First-principles data

| Compound | Case | Functional | Remark | ¹⁷O C_Q [MHz] |
|---|---|---|---|---|
| low-density amorphous InGaZnO4 (5.24 g/cm³) | O atom (bonded to 4 In at 2.14 to 2.31 Å), defect-free, quenched sample 6 | HSE06 on r2SCAN geometries | such values missed their lab check; a learned potential made the glass | 3.29 |
| a-In–Ga–Zn–O with cation ratio In:Ga:Zn = 3:1:2 | O atom (bonded to 4 In; 3.14 Å from the defect) at an O vacancy (charge 0; the missing O was bonded to 2 In, 1 Ga and 1 Zn; nearest metals In at 1.5 Å, In at 1.7 Å, Ga at 2.3 Å, Zn at 2.9 Å and Ga at 3.4 Å) | LAK on r2SCAN geometries | such values missed their lab check; a learned potential made the glass; includes a lasting rearrangement of the glass | 1.85 |